compound, space group, system, functional, E_g used (HSE06+SOC) [eV]
InNOZn, "Pca2_1, orthorhombic", -, r2SCAN's bands fitted to HSE06's (with spin-orbit coupling), 1.34
As2AuCuTe2, "P2_1/c, monoclinic", -, r2SCAN's bands fitted to HSE06's (with spin-orbit coupling), 0.61
Ag2PdO3, R32, "temperature: 900, bands: hse06, carriers: electrons, doping: 19", r2SCAN's bands fitted to HSE06's (with spin-orbit coupling), 1.28
AsNiSc, "F-43m, cubic", "temperature: 300, bands: hse06, carriers: holes, doping: 19", r2SCAN's bands fitted to HSE06's (with spin-orbit coupling), 0.68
CuGaHgTe4Zn, "I-4, tetragonal", "temperature: 600, bands: hse06, carriers: holes, doping: 19", r2SCAN's bands fitted to HSE06's (with spin-orbit coupling), 0.93
AsZn, "P2_1/c, monoclinic", "temperature: 300, bands: hse06, carriers: electrons, doping: 19", r2SCAN's bands fitted to HSE06's (with spin-orbit coupling), 0.86
AgCu3O2, "I4_132, cubic", "temperature: 600, bands: hse06, carriers: holes, doping: 19", r2SCAN's bands fitted to HSE06's (with spin-orbit coupling), 1.56
CdCu2P8, "P1, triclinic", -, r2SCAN's bands fitted to HSE06's (with spin-orbit coupling), 1.23
Ge5SSeTe3, "R3m, rhombohedral", "temperature: 300, bands: hse06, carriers: electrons, doping: 19", r2SCAN's bands fitted to HSE06's (with spin-orbit coupling), 0.51
InN2Y, "R-3m, rhombohedral", "temperature: 600, bands: hse06, carriers: holes, doping: 19", r2SCAN's bands fitted to HSE06's (with spin-orbit coupling), 2.69
AlGaTe4Tl2, "I-42m, tetragonal", "temperature: 600, bands: hse06, carriers: electrons, doping: 19", r2SCAN's bands fitted to HSE06's (with spin-orbit coupling), 0.76
AsIn2P, "P-4m2, tetragonal", -, r2SCAN's bands fitted to HSE06's (with spin-orbit coupling), 0.81
TlSe-type InS2Tl, -, "temperature: 600, bands: hse06, carriers: holes, doping: 19", r2SCAN's bands fitted to HSE06's (with spin-orbit coupling), 1.18
GaInN2, "I-42d, tetragonal", "temperature: 300, bands: hse06, carriers: holes, doping: 19", r2SCAN's bands fitted to HSE06's (with spin-orbit coupling), 1.54
As2BaGe2, "P4_2mc, tetragonal", "temperature: 300, bands: hse06, carriers: electrons, doping: 19", r2SCAN's bands fitted to HSE06's (with spin-orbit coupling), 0.70
AgIn5Te8, "P-42m, tetragonal", -, r2SCAN's bands fitted to HSE06's (with spin-orbit coupling), 0.89
AgInSeTe, "I2_12_12_1, orthorhombic", "temperature: 900, bands: hse06, carriers: holes, doping: 19", r2SCAN's bands fitted to HSE06's (with spin-orbit coupling), 0.78
BiS2Tl, "R-3m, rhombohedral", "temperature: 600, bands: hse06, carriers: electrons, doping: 19", r2SCAN's bands fitted to HSE06's (with spin-orbit coupling), 0.27
Al2Au3CuGa2Te8, "P-4, tetragonal", "temperature: 600, bands: hse06, carriers: holes, doping: 19", r2SCAN's bands fitted to HSE06's (with spin-orbit coupling), 0.83
InSbSe2Te, "R3m, rhombohedral", "temperature: 900, bands: hse06, carriers: holes, doping: 19", r2SCAN's bands fitted to HSE06's (with spin-orbit coupling), 0.68
PdS2, "C2/c, monoclinic", "temperature: 600, bands: hse06, carriers: electrons, doping: 19", r2SCAN's bands fitted to HSE06's (with spin-orbit coupling), 1.09
Cu2SiTe2Se, Cmc21, -, r2SCAN's bands fitted to HSE06's (with spin-orbit coupling), 0.94
tetragonal F2Zn, -, "temperature: 900, bands: hse06, carriers: holes, doping: 19", r2SCAN's bands fitted to HSE06's (with spin-orbit coupling), 6.14
Cd5Mg3Se16, "P1, triclinic", "temperature: 600, bands: hse06, carriers: holes, doping: 19", r2SCAN's bands fitted to HSE06's (with spin-orbit coupling), 1.82